Computed values

PBEsol gives the band of the Si-H stretch of SiH bonded to three Si (the 3rd highest in wavenumber of 3 such; one mode per cell) at the reacting site after the step Si-H* + Ir(acac)3 → Si-Ir(acac)2* + Hacac on Si(100)-(2×1)-H phase with all dimers doubly occupied as H–Si–Si–H (simulation cell of 1.2 nm²) (remark: the product may have lower forms) a harmonic wavenumber of 2072 cm-1.
r²SCAN gives Al on Si's site next to interstitial H in ZrSiO4 (space group I41/amd) (charge 0, C1 symmetry, local vibrational mode: the highest of 4, mainly a stretch of O-H) (remark: rough, as the stretch pulls hard on its neighbours) a harmonic wavenumber of 3378 cm-1, a harmonic wavenumber (D in place of the defect's H) of 2458 cm-1 and a harmonic wavenumber (¹⁸O in place of ¹⁶O at an O 0.98 Å from the defect's H) of 3367 cm-1.
PBEsol predicts that the band of the torsion of OH bonded to Si (the 3rd highest in wavenumber of 3 such; one mode per cell) at the reacting site after the step O-Mo(NMe2)3* → O-MoH(NMe2)2* + MeN=CH2 (earlier: Mo(NMe2)4 binds at O-H and loses NMe2 as HNMe2) on α-cristobalite SiO2(101) with 4.9 single silanols per nm² (1.6 nm² cell) (remark: such values missed their lab check in r2SCAN+rVV10; the product may have lower forms) has a harmonic wavenumber of 517 cm-1.
PBEsol at r2SCAN's lattice gives silicon replacing gallium neighboring iron replacing gallium (SiGa–FeGa) in GaN (charge 0, C1 symmetry, local vibrational mode: the highest of 8, mainly a stretch of N-Si) a harmonic wavenumber of 807 cm-1.